- Rb4Ag13 in R-3m: r²SCAN+rVV10 heat of formation 0.1 eV per atom
- TaV2C2 in R-3m: DFT (r2SCAN) B_0 252 GPa
- GdY17Ga6O36 in P1: DFT (r2SCAN) theoretical band gap 4.4 eV
- Mn2Co3As in P63/mmc: DFT (r2SCAN) (remark: the magnetic order is undecided) net magnetization 0.0 μB per atom